Computed values

Q: What does ωB97M-V//ωB97X-D3(BJ) give for F⁻ production by DEA to gas-phase HfHF₃ with HfHF₂ as the neutral fragment (remark: not checked against measurements)?
A: The thermochemical threshold at 0 K is 3.80 eV.

Q: What does ωB97M-V//ωB97X-D3(BJ) give for the gas-phase dissociative ionization e⁻ + B(SiH3)Cl2 → BCl2 + SiH3⁺ + 2 e⁻ (remark: not checked against measurements)?
A: The thermochemical threshold at 0 K is 11.72 eV.

Task: estimate the a collision-limit estimate on ωB97M-V//PBE0-D3(BJ) result for the gas-phase reaction SiCl(NMe2)3 → SiCl(NMe2)2 + NMe2 (remark: not checked against measurements).
Answer: log10(k∞,max/s⁻¹) at 200 °C -26.0, log10(k∞,max/s⁻¹) at 300 °C -18.0 and log10(k∞,max/s⁻¹) at 400 °C -12.3

Task: estimate the HSE result for an aluminum substitutional on silicon in α-quartz SiO₂ (space group #154) (net spin moment: 2 μB for charge +1, 1 μB for charge 0) (remark: such values missed their lab check).
Answer: 1D effective phonon energy ħΩ, charge +1, +1/0 CCD 27 meV, relaxation energy in charge state 0, from the equilibrium geometry of charge state +1 1.09 eV, Huang-Rhys parameter for charge state 0, from the relaxed geometry of charge state +1 23 and 1D effective phonon energy ħΩ, charge 0, +1/0 CCD 37 meV

Q: What does GGA-PBEsol give for tetragonal (P42/nmc) ZrO₂ co-doped with 6.25 at.% Ga and 6.25 at.% V (cation basis) (zero external stress, random alloy modelled by one Zr₂₈Ga₂V₂O₆₄ SQS) (remark: not checked against measurements; the tetragonal cell is distorted, and is tetragonal only on average)?
A: The ε∞ (mean) is 5.56.

Task: estimate the optB86b-vdW result for a parallel bilayer of InSe sliding from AbbA BccB to AbbA CaaC stacking (sites lettered from the bottom, anions in capitals) (remark: not checked against measurements; sensitive to the choice of valence shells).
Answer: interlayer binding energy per unit area 18.80 meV/Å^2, interlayer slip barrier 20.05 meV per unit cell, sliding energy barrier per unit area 1.432 meV/Å^2 and maximum interlayer shear stress 309 MPa

Q: What does optB86b-vdW give for a bilayer of MoSSe (Se-Mo-S from the bottom) on MoSe2 in AbA AcA stacking (site letters run upward, cations lowercase and anions uppercase, layers constrained to equal in-plane lattice constants) (remark: not checked against measurements)?
A: The electrostatic potential step Δφ across the slab (vacuum above minus below) is -740.0 mV.

Q: What does rev-vdW-DF2 give for Al(N(CH₃)₂)2Cp(ads) on aluminum/iridium-terminated IrAl(110)?
A: The maximum C–N bond distance in the adsorbate is 1.48 angstrom, the longest intra-adsorbate C-C bond length is 1.52 angstrom and the Al–C bond length in the adsorbate is 2.19 angstrom.

Task: estimate the RPBE-D3//r²SCAN+rVV10 result for AlCl3 adsorbed on amorphous Si3N4 with 4.3 F and 4.3 NH per nm² (coverage 0.86 per nm², intact) (remark: not checked against measurements; one small patch, and a learned potential made the glass; counts from the monomer, though the vapour can be largely dimers; the surface is metastable, as it has a lower form).
Answer: E_slab+ads − E_slab − E_ads,free -1.56 eV

Task: estimate the optB88-vdW//rev-vdW-DF2 result for the surface reaction Co(acac)2(ads) + O(ads) → Co(CH₃C(O)CHC(CH₂)O)(acac)(ads) + OH(ads) on Co(0001) (acac: acetylacetonate) (remark: this method puts whole depositions too far uphill).
Answer: reaction energy at infinite separation of the adsorbed species 0.00 eV

Q: What does PBE0-D3(BJ)//ωB97X-D3(BJ) give for the gas-phase dissociative ionization e⁻ + Y(MeCp)3 → Y(MeCp)2⁺ + MeCp + 2 e⁻ (remark: not checked against measurements)?
A: The thermochemical threshold at 0 K is 8.45 eV.

Task: estimate the r²SCAN+rVV10 result for a tungsten substitutional on hafnium in 1T-HfS₂ (remark: the spin is unsure).
Answer: no. of unpaired electrons for defect charge +2 0.0, no. of unpaired electrons for defect charge +1 1, no. of unpaired electrons for defect charge 0 2, no. of unpaired electrons for defect charge -1 3, local magnetic moment on the W atom in charge state +1, within its PAW sphere 0.79 μB and local magnetic moment on the W atom in charge state 0, within its PAW sphere 1.45 μB